Simulation summary

LaZnSi (P-6m2), (11-20) surface, 16.7 Å film by r²SCAN → work function 3.4 eV
K2Pd3Te4 (Fmmm, no. 69), (110) slab, 11.4 Å film by HISS → work function 4.5 eV
TiTaW4 (Cmmm, no. 65), (100) slab, 8.9 Å film by GGA-PBEsol → work function 4.8 eV
Ti4GaGeN2 (P-6m2, no. 187), (11-20) slab, 6.0 Å film by HSE → work function 3.4 eV
Ir5Pt (P4/mmm, no. 123), (110) slab, 3.8 Å film by r²SCAN → work function 5.9 eV
TaRu2Ge (I4/mmm, no. 139), (100) slab, 10.3 Å film by r2SCAN+SOC → work function 4.5 eV
Ni6Zn2Ge (P-62m, no. 189), (10-10) slab, 5.9 Å film by r2SCAN+rVV10 → work function 4.9 eV
Hf2SiAsTe2, neutral Si vacancy in a sheet, 54-atom cell by GGA-PBEsol (remark: doubtful) → work function 4.4 eV
Ir2Ni8Zn (C2/m), (001) surface, 10.9 Å film by GGA-PBEsol → work function 4.9 eV
Mg4La2PtAg (Amm2), (010) surface, 6.6 Å film by HSE → work function 3.2 eV
Fe2Pd8Al (C2/m), (100) surface, 19.8 Å film by HSE → work function 4.3 eV
SrLa4Te5 (I4/mmm), (100) surface, 9.1 Å film by GGA-PBEsol → work function 2.8 eV
Ti2TaNb8 (C2/m, no. 12), (110) slab, 8.6 Å film by GGA-PBEsol → work function 3.9 eV
AsP5, Te_P (site 2 of 5) in a sheet, 1 in 25 by r²SCAN (remark: doubtful) → work function 4.1 eV
HfZrAg (P4/mmm, no. 123), (110) slab, 9.0 Å film by GGA-PBEsol → work function 3.8 eV
Pt4Ni5 (C2/m), (110) surface, 6.7 Å film by HSE → work function 4.6 eV
Ti3CuAl2 (P2/m), (001) surface, 13.7 Å film by r2SCAN+D3(BJ)-ATM → work function 4.3 eV
NbGe, (001) thin film, about 10 Å thick, with Ti for the outermost Nb by HSE12s → work function 4.0 eV
Ni4ZnAl (C2/m, no. 12), (100) slab, 7.6 Å film by HISS → work function 4.3 eV
SrRuAgP (P4/nmm), (100) surface, 7.9 Å film by mBEEF → work function 3.8 eV
Sc5CoAg4 (P4/mmm), (110) surface, 6.9 Å film by HSE (remark: doubtful) → work function 3.5 eV
ScZrPSe (R3m, no. 160), (11-20) slab, 7.3 Å film by r²SCAN → work function 3.5 eV
Y3Te2S2 (C2/m, no. 12), (001) slab, 7.2 Å film by HSE → work function 4.0 eV
TiTaW2 (Imm2), (010) surface, 6.8 Å film by r²SCAN → work function 4.8 eV